ScTaP2Cl2 (space group P-6m2) by SCAN => density of states within about 0.2 eV of the Fermi energy 0.539 states/eV per atom
Mg6Zn2Te7Se (space group Imm2), under biaxial strain of -0.75% in the (001) plane by GGA-PBEsol => longest Mg–X distance (X = first-shell neighbor) 3.094 Å, ε_⊥ (normal to the (001) plane) 0.538 %
IrCuAl3 (space group P3m1) by PET-OMat-S (machine-learned potential) (remark: without LO-TO splitting) => ω_max(Γ) 366 cm-1
Ge2AlTaO6 (space group P4/mmm) by GGA-PBEsol => ΔH_f -2.10 eV/atom
GaSBr, atomically thin sheet by PBE0@PBE => electron affinity (EA) 4.21 eV
FeMoPBi (space group P3m1) by GGA-PBEsol => DOS(E_F) 1.009 states/eV per atom, average electron speed at the Fermi level 2.231 10⁵ m/s, spin polarization near the Fermi level -50.96 %, largest local spin magnetic moment μ_spin 1.296 Bohr magnetons
CuZnO2 (space group P3m1) by GGA-PBE => crystal density 5.552 g/cm^3, mean nearest-neighbour (NN) spacing 1.965 Å, lattice parameter a 3.229 Å, cell parameter along the c axis 5.330 Å, mean Cu-site bond distance (CN = 4) 1.983 Å
Sc6GaC2Bi (space group P4/mmm), +3% [001] uniaxial strain, lateral dimensions fixed by GGA-PBEsol => density of states within about 0.2 eV of the Fermi energy 0.527 states/eV per atom, strain energy per atom 10.70 meV per atom, stress along the uniaxial loading direction (positive for tension) 6.213 GPa